{"compound": "an adatom of Cl on the Se face on free-standing monolayer WSSe (Janus 2H)", "method": "hybrid DFT (HSE06)", "remark": "such sites, shapes and spins missed their lab check", "height of the Cl atom above the sheet's outer atomic plane (charge 0) [Å]": 2.53, "Bader charge of the Cl atom (charge 0) [e]": -0.38, "net spin moment (charge -1) [μB]": 0.0, "distance from the Cl atom to its nearest neighbour, Se (charge -1) [Å]": 3.14, "height of the Cl atom above the sheet's outer atomic plane (charge -1) [Å]": 2.55, "Bader charge of the Cl atom (charge -1) [e]": -0.77}